Simulation summary

Formula; System; Functional; Remark; Result
amorphous Si3N4 with 4.3 NH2 and 4.3 NH per nm²; etch step (*N)2(*NH)SiF + HF(g) + NH3(g) → (*N)2SiF2 + *NH2 + NH3(g) (HF breaking the Si-N back bond (to *NH), with NH3 as the proton's relay), at the Si that starts bonded to F at 1.61, N at 1.70, N at 1.78 and N at 1.82 Å, whose 1.70 Å bond breaks, 1.16 nm² cell; r²SCAN+rVV10; "one patch of a glass that a learned potential made; one site of one small amorphous model; the surface is metastable, as it has a lower form"; "highest occupied level of the slab (before the step, relative to vacuum) -4.74 eV; lowest unoccupied level of the slab (before the step, relative to vacuum) -0.89 eV"
α-cristobalite SiO₂(101) slab with 4.9 single Si–OH groups per square nanometer of surface; "reaction O-In(NMe2)2* + NH3 → O-In(NH2)(NMe2)* + HNMe2 (co-reactant's ligand exchange; following O-H* + In(NMe2)3 → O-In(NMe2)2* + HNMe2; the grafted In is bonded to one O and one OH of the surface), simulation cell of area 1.63 nm²"; r²SCAN+rVV10; the starting surface has a lower form; "highest occupied level of the slab (before the step, relative to vacuum) -5.60 eV; lowest unoccupied level of the slab (before the step, relative to vacuum) -1.86 eV; highest occupied level of the slab (after the step, with any gaseous product gone, relative to vacuum) -5.17 eV; lowest unoccupied level of the slab (after the step, with any gaseous product gone, relative to vacuum) -2.18 eV"
(110) surface of silicon with every outermost atom terminated by a single hydrogen atom; etch step (*Si)(*SiH)2Si• + XeF2(g) → (*Si)(*SiH)2SiF + XeF(g) (the dangling bond taking F from XeF2), in-plane cell area of 1.25 nm²; r²SCAN+rVV10; its k-points omit Γ, so the gap may be too wide; "highest occupied level of the slab (before the step, relative to vacuum) -5.07 eV; lowest unoccupied level of the slab (before the step, relative to vacuum) -3.87 eV"
(100) germanium with a 2×1 dimer reconstruction and every dimer atom singly H-terminated; etch step (*Ge)2(*GeH)Ge(OH) + H2O(g) + NH3(g) → (*Ge)(*GeH)Ge(OH)2 + *GeH + NH3(g) (H2O breaking the Ge-Ge back bond, with NH3 as the proton's relay), in-plane cell area of 1.28 nm²; r²SCAN+rVV10; its k-points omit Γ, so the gap may be too wide; "highest occupied level of the slab (before the step, relative to vacuum) -4.93 eV; lowest unoccupied level of the slab (before the step, relative to vacuum) -3.55 eV; highest occupied level of the slab (after the step, with any gaseous product gone, relative to vacuum) -5.08 eV"